Calculated properties

Task: estimate the r2SCAN on HSE06 geometries result for a pair made of chlorine on the oxygen site and an oxygen monovacancy in monoclinic zirconium(IV) oxide (charge -2, spin 1/2, on the O site with 4 Zr at a mean 2.21 Å and the O site with 3 Zr at a mean 2.09 Å, about C1 symmetry, nucleus: Zr with 7 O at 2.06 to 2.25 Å, 3.44 Å from the atom with the most spin) (remark: not checked against measurements).
Answer: quadrupole interaction constant eQV_zz/h for zirconium-91 -26.7 MHz